Cl<sub>2</sub>LiN<sub>2</sub>Sc in No. 14 by PET-MAD-S 1.6 (machine-learned potential) => G<sub>VRH</sub> 13.90 GPa, Young's modulus (Voigt–Reuss–Hill average) 37.55 GPa
zinc-blende Sn<sub>0.5</sub>Ge<sub>0.5</sub> by DFT-LDA => G<sub>VRH</sub> 32.15 GPa, Young's modulus (Voigt–Reuss–Hill average) 80.85 GPa, elastic stiffness coefficient c<sub>11</sub> 86.37 GPa, elastic stiffness coefficient c<sub>12</sub> 40.19 GPa, elastic stiffness coefficient c<sub>44</sub> 40.12 GPa
HgS<sub>3</sub>Zn<sub>2</sub> in No. 156 by Stillinger-Weber (force field) => G<sub>VRH</sub> 27.03 GPa, Young's modulus (Voigt–Reuss–Hill average) 73.33 GPa, elastic stiffness coefficient c<sub>11</sub> 127.5 GPa, elastic stiffness coefficient c<sub>12</sub> 65.49 GPa, elastic stiffness coefficient c<sub>13</sub> 63.39 GPa, elastic stiffness coefficient c<sub>33</sub> 126.1 GPa
BInPSb in No. 25 by MACE-MPA-0 (machine-learned potential) (remark: doubtful: the cell is unstable against strain in DFT) => G<sub>VRH</sub> 9.62 GPa, Young's modulus (Voigt–Reuss–Hill average) 27.20 GPa, Hill-averaged Poisson ratio 0.414, longitudinal sound speed in the polycrystalline material 3.478 km/s, aggregate shear-wave velocity V<sub>S</sub> 1.333 km/s, Debye temperature from elastic constants 162.2 K